Computed values

- amorphous Ta2O5 with 4.7 OH groups/nm², reacted SiH2Cl2 (split into ClH2Si (on O) and Cl (on Ta)), surface coverage 0.79 nm⁻²: r2SCAN on r2SCAN+rVV10 geometries (remark: one small patch, and a learned potential made the glass; the surface is metastable, as it has a lower form; other products may be lower) shift of the vacuum level by the adsorbate (relative to the adsorbate-free surface) 0.60 eV
- Rh in place of one Al atom 2.8 Å below the Al-terminated RuAl(100) surface: BEEF-vdW on rescaled rev-vdW-DF2 geometries (remark: the same calculation in rev-vdW-DF2 missed its lab check on pure metals) substitution energy (Rh taken from solid Rh, Al returned to solid Al) 2.01 eV, segregation energy (from the like site 5.8 Å deep, negative if this site is favored) -0.20 eV
- copper (Cu) (space group Fm-3m), magnesium impurity atom on the (111) facet, close-packed B step (triangular riser) of the non-reconstructed (332) vicinal face, 11.7 Å terrace width, Mg line density 1 per 7.6 Å of step: RPBE on rescaled PBEsol geometries (remark: the same calculation in r2SCAN+rVV10 missed its lab check) binding energy to the step (from its best terrace site to its best step site, positive if it gathers at steps) 0.11 eV, change in the step energy per length (on moving the Mg from the terrace to the step) -14 meV/Å, log10 of the ratio of its best step site's occupancy to its best terrace site's (dilute Boltzmann estimate at 25 °C) 1.9, log10 of the ratio of its best step site's occupancy to its best terrace site's (dilute Boltzmann estimate at 200 °C) 1.2, log10 of the ratio of its best step site's occupancy to its best terrace site's (dilute Boltzmann estimate at 400 °C) 0.8
- pristine Rh(111), band of the antisymmetric Rh-O stretch of O bonded to three Rh (2 modes per cell) at the reacting site after the step OMe* → O* + CH3* (earlier: OMe is adsorbed alone), simulation cell of 1.0 nm²: rev-vdW-DF2 (remark: the product may have lower forms) mean length of the stretching bonds 2.001 Å
- H interstitial at the SiO2/Si0.75Ge0.25(110) interface (Si0.75Ge0.25 strained to Si), 9.5 Å from interface 2 inside Si0.75Ge0.25, charge-dependent bonding: 2 Si at +1, 1 Si at -1: HSE06 (remark: one site in one model; a metastable level; this method missed its lab check) vertical level above valence band of Si0.75Ge0.25 (charge +1 to 0) 0.82 eV, relaxation energy after the vertical transition (charge +1 to 0) 0.08 eV, vertical level above valence band of Si0.75Ge0.25 (charge 0 to +1) 0.67 eV, relaxation energy after the vertical transition (charge 0 to +1) 0.07 eV, mass-weighted displacement ΔQ between the charge states (+1/0) 1.3 amu^½ Å
- ML SnS2 atop polar ML CuGaP2Se6, √3×√3 overlayer rotated by 30° on a 1×1 polar layer strained to match it, the polar layer's out-of-plane polarization pointing into SnS2, which sits on the side holding the Cu: rev-vdW-DF2 (remark: not checked against measurements; sensitive to the choice of valence shells) interlayer binding energy 18.71 meV/Å², interlayer spacing between the facing atomic planes 3.060 Å
- amorphous In-Ga-Zn oxide (In:Ga:Zn = 2:3:1), Ga atom (bonded to 4 O at 1.85 to 1.93 Å), defect-free, quenched sample 3: LAK on r2SCAN geometries (remark: such values missed their lab check; a learned potential made the glass) quadrupole coupling C_Q of ⁷¹Ga 23.7 MHz
- zinc(II) sulfide (ZnS) (space group P6_3mc), WZ, [2-1-10] tension, other σij = 0: PBEsol (remark: not checked against measurements) engineering tensile strain at the peak stress 25 %